Computed values

crystal  symmetry  case  method  result
Mg$_4$SeTe$_3$(11-20) surface  R3m  11.2 Å thick film  hybrid DFT (HSE06)  average nearest-neighbour interatomic distance 2.667 Å; film thickness measured between the outermost atomic centers 9.550 Å; smallest interatomic separation 2.482 Å
HfPo(11-20) surface  P6$_3$/mmc  3.7 Å thick film  DFT (r2SCAN)  average nearest-neighbour interatomic distance 3.042 Å; film thickness measured between the outermost atomic centers 3.034 Å; smallest interatomic separation 3.042 Å
cadmium zinc selenide CdZn$_2$Se$_3$  Cc  (010) face, 18.4 Å thick film  hybrid DFT (HSE06)  average nearest-neighbour interatomic distance 2.476 Å; film thickness measured between the outermost atomic centers 16.86 Å; smallest interatomic separation 2.389 Å
CdHg3Te4  R3m  (11-20) surface, 4.6 Å film  DFT (r2SCAN)  average nearest-neighbour interatomic distance 2.760 Å; film thickness measured between the outermost atomic centers 2.830 Å; smallest interatomic separation 2.759 Å
calcium platinum oxide Ca$_2$PtO$_4$  Pbam  (100) face, 11.4 Å thick film  hybrid DFT (HSE06)  average nearest-neighbour interatomic distance 2.083 Å; film thickness measured between the outermost atomic centers 10.70 Å; smallest interatomic separation 1.971 Å
magnesium lanthanum palladium germanide MgLaPd$_2$Ge$_2$  -  slab cut parallel to the (10-10) plane, thickness t ≈ 8 Å (ordered-cell indices), Pt substitution at the outermost Pd sites  DFT (PBEsol)  average nearest-neighbour interatomic distance 2.584 Å; distance between the outermost atomic planes 6.310 Å; distance from a substituent to the closest unsubstituted atom of the slab 2.420 Å
cobalt rhodium arsenide CoRhAs$_2$  P2$_1$/m  (010) face, 3.5 Å thick film  DFT (r2SCAN)  average nearest-neighbour interatomic distance 2.339 Å; film thickness measured between the outermost atomic centers 2.466 Å; smallest interatomic separation 2.308 Å
Cl$_2$F$_2$Fr$_2$Hg(100) surface  I4/mmm  9.9 Å thick film  hybrid DFT (HSE06)  average nearest-neighbour interatomic distance 2.578 Å; film thickness measured between the outermost atomic centers 7.629 Å; smallest interatomic separation 2.347 Å
CaF2-type nickel disilicide(311) surface  -  9.8 Å thick film  DFT (r2SCAN)  average nearest-neighbour interatomic distance 2.286 Å; film thickness measured between the outermost atomic centers 8.747 Å; smallest interatomic separation 2.246 Å
GaAl3P3As  P3m1  (11-20) surface, 7.8 Å film  hybrid DFT (HSE06)  average nearest-neighbour interatomic distance 2.338 Å; film thickness measured between the outermost atomic centers 6.521 Å; smallest interatomic separation 2.296 Å
Zr$_2$Sn intermetallic  I4/mcm  (101) face, 8.7 Å thick film  DFT (r2SCAN)  average nearest-neighbour interatomic distance 2.937 Å; film thickness measured between the outermost atomic centers 7.267 Å; smallest interatomic separation 2.908 Å
magnesium zinc oxide MgZn$_3$O$_4$  C2/m  (100) face, 11.0 Å thick film  hybrid DFT (HSE06)  average nearest-neighbour interatomic distance 1.908 Å; film thickness measured between the outermost atomic centers 8.805 Å; smallest interatomic separation 1.844 Å
CrRh$_5$ intermetallic  P-62m  (10-10) face, 12.0 Å thick film  DFT (r2SCAN)  average nearest-neighbour interatomic distance 2.577 Å; film thickness measured between the outermost atomic centers 10.64 Å; smallest interatomic separation 2.526 Å
RhNi$_4$ intermetallic  I4/mmm  (101) face, 10.0 Å thick film  DFT (r2SCAN)  average nearest-neighbour interatomic distance 2.427 Å; film thickness measured between the outermost atomic centers 9.202 Å; smallest interatomic separation 2.367 Å
titanium tin oxide Ti$_6$Sn$_2$O  P-3m1  (0001) face, 4.7 Å thick film  DFT (r2SCAN)  average nearest-neighbour interatomic distance 2.264 Å; film thickness measured between the outermost atomic centers 2.949 Å; smallest interatomic separation 2.059 Å
WPd$_3$ intermetallic  Pmmn  (100) face, 6.8 Å thick film  DFT (r2SCAN)  average nearest-neighbour interatomic distance 2.661 Å; film thickness measured between the outermost atomic centers 4.558 Å; smallest interatomic separation 2.580 Å